## titanium chromium manganese carbide (TiCrMnC) [P4/nmm, No. 129], (110) facet
r2SCAN results
γ_surf: 1.8 J/m^2

## mercury zinc oxide (HgZn₂O₃) [C2/c, No. 15]
r2SCAN+rVV10 results
ΔHf: -1.2 eV atom⁻¹